## FeIrNi₂ (Pmm2, no. 25)
PW91 results
near-Fermi-level density of states (DOS, window half-width ≈ 0.2 eV): 1.267 states/eV per atom
electron spin polarization in an energy window around EF: -5.87 %
largest local spin magnetic moment μ_spin: 2.780 μB

## Si₂SSe₃ (C2, no. 5)
DFT (PBEsol) results
volume per atom: 24.5 A^3/atom

## SrPbAsI (Pmm2, no. 25)
DFT-LDA results
remark: doubtful: the gap is so narrow that the bands may be crossed or inverted
theoretical minimum direct band gap: 0.946 eV

## Mo₆AgS₈ (R3̄, no. 148), uniaxially strained by +1.5% along [11̄00], zero transverse strain
DFT (PBE) results
average nearest-neighbour interatomic distance: 2.426 angstrom
minimum first-shell coordination distance d_min of S: 2.407 angstrom
longest center-to-vertex distance in the S coordination polyhedron: 2.493 angstrom

## Sn₃SeTe₂ (P3̄m1, no. 164), (0001)-plane biaxial strain: -1.5%
DFT (PBE) results
theoretical bandgap energy: 0.00 eV

## PbVO₃ (P4mm, no. 99), ↑↓↑↓ spin stacking of (100) planes
DFT (r2SCAN) results
largest local spin magnetic moment μ_spin: 0.977 μB

## NbNiSi (F-43m), -2.25% biaxial strain in the (111) plane
SevenNet-0 (machine-learned potential) results
volume per atom: 15.0 A^3/atom

## Y₂O₃ (Pbcn, no. 60), same cell size and shape as In₂O₃
DFT (PBE) results
theoretical minimum direct band gap: 4.479 eV
expt.: unstrained Y2O3 (Ia-3): band gap = 5.6 eV (approximate)

## Cd₂ZnCl₆, ultrathin sheet, +2.4% in-plane biaxial strain
hybrid DFT (HSE06) results
ionization potential: 8.82 eV

## CuCl, ultrathin sheet
DFT-LDA results
remark: without LO-TO splitting
highest phonon wavenumber at q = 0 (without LO–TO splitting): 228 cm^-1

## Li₄V₅Cr₃O₁₆ (Cm, no. 8)
PBE+U results
volume per atom: 10.3 A^3/atom

## Cd₃SeTe₂ (P3m1, no. 156)
bond-order (force field) results
remark: without LO-TO splitting
highest phonon wavenumber at q = 0 (without LO–TO splitting): 211 cm^-1

## ZnSe (P6₃mc, no. 186), same cell size and shape as ZnS
DFT (r2SCAN) results
theoretical bandgap energy: 2.64 eV
expt.: unstrained ZnSe (wurtzite, P63mc): band gap = 2.79 eV (0 K)

## ZrGe2SiO8 (P3)
DFT (PBE) results
formation enthalpy: -2.17 eV atom⁻¹

## SrCd₂As₂ (P3̄m1, no. 164), (0001)-plane biaxial strain: -1.2%
DFT (PBEsol) results
theoretical bandgap energy: 0.21 eV

## LiNbO3-type TiFeO₃, (0001)-plane biaxial strain: -1%
DFT (PBE) results
largest local spin magnetic moment μ_spin: 3.401 μB
E_strain: 1.938 meV/atom
half-trace of the in-plane stress tensor (compression negative): -2.767 GPa
expt.: unstrained TiFeO3 (R-3): ordered moment = 4 μB (for Fe, approximate, neutron diffraction)

## Mg₂Zn₅O₇ (Cm, no. 8), (001)-plane biaxial strain: -1.2%
rigid-ion Morse (force field) results
E_strain: 2.283 meV/atom
half-trace of the in-plane stress tensor (compression negative): -2.558 GPa

## MgCo₅O₆ (P3m1, no. 156), 8 GPa
DFT (PBE) results
net spin moment: 1.20 μB per atom

## V₃Sb (Pm3̄n, no. 223), same cell size and shape as Ti₃Sb
DFT (PBE) results
remark: doubtful
near-Fermi-level density of states (DOS, window half-width ≈ 0.2 eV): 0.796 states/eV per atom

## Sr₄RhSbO₈ (C2/m, no. 12), +2.25% uniaxial deformation along [010]
DFT (PBEsol) results
remark: doubtful
near-Fermi-level density of states (DOS, window half-width ≈ 0.4 eV): 0.137 states/eV per atom

## Mg₂TlAl (F4̄3m, no. 216)
MS2 results
remark: doubtful
Fermi velocity averaged over the Fermi surface: 9.210 10⁵ m/s

## Al₃B₅C (Amm2, no. 38), same cell size and shape as Mg₃B₅C
rSCAN results
near-Fermi-level density of states (DOS, window half-width ≈ 0.2 eV): 0.172 states/eV per atom

## WSSe (P2/m, no. 10)
rev-vdW-DF2 results
formation enthalpy: -0.49 eV atom⁻¹

## Si₂GeSn (R3m, no. 160), uniaxially strained by -1.5% along [112̄0], zero transverse strain
GFN1-xTB (tight binding) results
E_strain: 2.174 meV/atom
uniaxial stress σ (positive in tension): -1.820 GPa